Computed values

1. Ag2Au3Sb (Cmmm, No. 65): DFT-r2SCAN zz component of the Ag electric-field-gradient tensor in its principal axis system -2.76 ×10²¹ V/m², EFG asymmetry parameter η at the Ag site 0.07, zz component of the Sb electric-field-gradient tensor in its principal axis system -6.33 ×10²¹ V/m², EFG asymmetry parameter η at the Sb site 0.09, magnitude of C_Q(Sb) 83.1 MHz, max. NQR freq. (Sb) 24.9 MHz
2. HfZr2N4 (Cmcm): DFT-r2SCAN zz component of the Hf electric-field-gradient tensor in its principal axis system 39.7 ×10²¹ V/m², EFG asymmetry parameter η at the Hf site 0.78, magnitude of C_Q(Hf) 3232 MHz, max. NQR freq. (Hf) 648 MHz, zz component of the Zr electric-field-gradient tensor in its principal axis system 3.49 ×10²¹ V/m², EFG asymmetry parameter η at the Zr site 0.25
3. Ba5Ag2N (Fmmm): r²SCAN+rVV10 zz component of the Ag electric-field-gradient tensor in its principal axis system 10.7 ×10²¹ V/m², EFG asymmetry parameter η at the Ag site 0.99, zz component of the N electric-field-gradient tensor in its principal axis system 0.30 ×10²¹ V/m², EFG asymmetry parameter η at the N site 0.86, magnitude of C_Q(N) 0.147 MHz, max. NQR freq. (N) 0.142 MHz
4. Co2Ni3 (Fdd2): DFT-r2SCAN zz component of the Co electric-field-gradient tensor in its principal axis system 2.46 ×10²¹ V/m², EFG asymmetry parameter η at the Co site 0.84, magnitude of C_Q(Co) 25.0 MHz, max. NQR freq. (Co) 4.94 MHz